Within PET-OMat-S (machine-learned potential), NiCuPb2 in P-3m1 (using the NiCuSb2 cell parameters) (remark: without LO-TO splitting) is found to have a maximum zone-center phonon frequency (no LO-TO splitting) of 224 cm^-1.
InGaBP3 in Imm2 was studied in PBEsol (remark: without LO-TO splitting), where its maximum zone-center phonon frequency (no LO-TO splitting) equals 625 cm^-1.
Within r2SCAN, Fe6SnGe in P4/mmm is found to have a lowest Γ-point phonon frequency excluding acoustic modes (imaginary reported as negative) of 123.0 cm^-1.
NdRuSi3 in I4mm was studied in PBEsol (remark: without LO-TO splitting), where its maximum zone-center phonon frequency (no LO-TO splitting) equals 410 cm^-1.